According to optB88-vdW//rev-vdW-DF2, the reaction RuCp2* → Ru(cyclo[CCHCHCHCH])(Cp)* + H* on Ru(0001) precovered with 10.1 O per nm² (lateral cell area: 1.59 nm²) (remark: the same calculation in rev-vdW-DF2 missed its lab check on clean surfaces' barriers; includes a transfer of charge that depends on the cell, and is probably overstated; the barrier may be too low, as DFT didn't follow the whole path) has a transition-state energy relative to the adsorbed reactant of 0.20 eV.

According to RPBE//rev-vdW-DF2, cyclo[CCH2CH2CH(O)CHCH2CH2CH]* → cyclo[CCH(O)CH2CH2CCHCH2CH2]* + H* on Rh(111) has a transition-state energy relative to the adsorbed reactant of 0.26 eV.

At the r2SCAN+rVV10//rev-vdW-DF2 level, the reaction NbBr* → Nb* + Br* on Si-terminated NbSi2(10-12) (remark: the same calculation in rev-vdW-DF2 missed its lab check) shows a transition-state energy relative to the adsorbed reactant of 1.09 eV.

According to r2SCAN+rVV10//rev-vdW-DF2, the decomposition of the MoF adsorbate to Mo and F adatoms on molybdenum (321) (remark: the same calculation in rev-vdW-DF2 missed its lab check) has a transition-state energy relative to the adsorbed reactant of 0.30 eV.

According to optB88-vdW//rev-vdW-DF2, CHOH(ads) → CH(ads) + OH(ads) on hexagonal MoSi2(10-11) (Si termination) (remark: the same calculation in rev-vdW-DF2 missed its lab check) has a transition-state energy relative to the adsorbed reactant of 0.31 eV.

According to optB88-vdW//rev-vdW-DF2, cyclo[CCH(O)CHCH2CHCH]* → cyclo[CCH(O)CHCHCHCH]* + H* on Ir(211) (remark: the same calculation in rev-vdW-DF2 missed its lab check) has a transition-state energy relative to the adsorbed reactant of 0.67 eV.

At the RPBE//rev-vdW-DF2 level, the decomposition of adsorbed cyclo[CH(SiI2)CHCHCHCH] to surface-bound cyclopentadienyl and SiI2 on the silicon-terminated (021) face of C49-TiSi2 (lattice constants a < c < b) shows a transition-state energy relative to the adsorbed reactant of 0.64 eV.

According to RPBE//rev-vdW-DF2, the reaction C6H6* → cyclo[CCHCHCHCHCH]* + H* on Si-terminated tetragonal WSi2(112) (remark: the reactant is unbound in this method, so this means little) has a transition-state energy relative to the adsorbed reactant of 0.95 eV.